DFT results

reaction O2* → 2 O* on Ir(111) precovered with 1.2 (MeCp) per nm², 1.61 nm² cell / harmonic transition-state theory on optB88-vdW//rev-vdW-DF2 (remark: the same calculation in rev-vdW-DF2 missed its lab check on clean surfaces' barriers) / log10 k$_{fwd}$ (s⁻¹) at 200 °C 12.5 / log10 k$_{fwd}$ (s⁻¹) at 300 °C 12.6 / log10 k$_{fwd}$ (s⁻¹) at 400 °C 12.7 / log10 of the site-normalized backward rate constant in s⁻¹ at unit coverages, 300 °C -6.7
reaction RuCp2* + O* → Ru(cyclo[CCHCHCHCH])(Cp)* + OH* on Ru(10-15) / harmonic transition-state theory on RPBE//rev-vdW-DF2 (remark: a lower minimum lies just before the saddle) / log10 of the forward reaction rate per site in s⁻¹ at unit coverages and 200 °C 1.5 / log10 of the forward reaction rate per site in s⁻¹ at unit coverages and 300 °C 3.5 / log10 of the forward reaction rate per site in s⁻¹ at unit coverages and 400 °C 5.0
dissociation of adsorbed SiH$_{2}$Br$_{2}$ into adsorbed SiHBr$_{2}$ and H on Mo(321) / harmonic transition-state theory on RPBE//rev-vdW-DF2 (remark: the path may rise further; it probably has a faster way to split; only an estimate, as no saddle converged; a reactant or product has no intact minimum) / log10 k$_{fwd}$ (s⁻¹) at 200 °C 10.4 / log10 k$_{fwd}$ (s⁻¹) at 300 °C 10.8 / log10 k$_{fwd}$ (s⁻¹) at 400 °C 11.1 / common logarithm of the reaction probability per molecule striking the surface from the gas at 300 °C -5.5
dissociation of adsorbed BHCl$_{2}$ into adsorbed BCl$_{2}$ and H on Rh(111) / harmonic transition-state theory on r2SCAN+rVV10//rev-vdW-DF2 (remark: the same calculation in rev-vdW-DF2 missed its lab check on barriers; the slab's lower magnetic state isn't used) / log10 k$_{fwd}$ (s⁻¹) at 200 °C 13.0 / log10 k$_{fwd}$ (s⁻¹) at 300 °C 13.1 / log10 k$_{fwd}$ (s⁻¹) at 400 °C 13.1 / log10 of the site-normalized backward rate constant in s⁻¹ at unit coverages, 300 °C 10.6 / common logarithm of the reaction probability per molecule striking the surface from the gas at 300 °C 0.0
SiH$_{3}$SiH* → SiH$_{3}$* + SiH* on TiSi$_{2}$(021) (C49, Si-term., a < c < b) / harmonic transition-state theory on r2SCAN+rVV10//rev-vdW-DF2 (remark: the same calculation in rev-vdW-DF2 missed its lab check on barriers) / log10 k$_{fwd}$ (s⁻¹) at 200 °C 8.2 / log10 k$_{fwd}$ (s⁻¹) at 300 °C 9.1 / log10 k$_{fwd}$ (s⁻¹) at 400 °C 9.8 / log10 of the site-normalized backward rate constant in s⁻¹ at unit coverages, 300 °C 2.2
cyclo[CCCHCHCH]* → cyclo[CCCCHCH]* + H* on Al/Ir-terminated IrAl(110) / harmonic transition-state theory on rev-vdW-DF2 (remark: this method missed its lab check on barriers) / log10 k$_{fwd}$ (s⁻¹) at 200 °C -3.2 / log10 k$_{fwd}$ (s⁻¹) at 300 °C -0.5 / log10 k$_{fwd}$ (s⁻¹) at 400 °C 1.4 / log10 of the site-normalized backward rate constant in s⁻¹ at unit coverages, 300 °C 8.7
reaction MoH2Cp2* + H* → MoHCp2* + H2* on Si-terminated hexagonal MoSi2(10-11) / harmonic transition-state theory on optB88-vdW//rev-vdW-DF2 (remark: the same calculation in rev-vdW-DF2 missed its lab check on barriers) / log10 of the forward reaction rate per site in s⁻¹ at unit coverages and 200 °C 2.9 / log10 of the forward reaction rate per site in s⁻¹ at unit coverages and 300 °C 4.6 / log10 of the forward reaction rate per site in s⁻¹ at unit coverages and 400 °C 5.8
adsorbed H$_{2}$O + adsorbed Cl → adsorbed HCl + adsorbed OH on Si-terminated Mo$_{3}$Si(110) / harmonic transition-state theory on rev-vdW-DF2 (remark: this method missed its lab check on barriers) / log10 of the forward reaction rate per site in s⁻¹ at unit coverages and 200 °C 7.9 / log10 of the forward reaction rate per site in s⁻¹ at unit coverages and 300 °C 8.9 / log10 of the forward reaction rate per site in s⁻¹ at unit coverages and 400 °C 9.7 / log10 of the site-normalized backward rate constant in s⁻¹ at unit coverages, 300 °C 12.0